Compound & Symmetry & Method & Remark & Result \\
\hline
MnRuP & No. 189 & DFT (PBEsol) & not the ground state & lowest q = 0 optical phonon frequency ν_opt (minus sign if imaginary) 107.9 1/cm \\
SrYLuF₈ & No. 15 & hybrid DFT (HSE06) & - & calculated E_gap 9.35 eV \\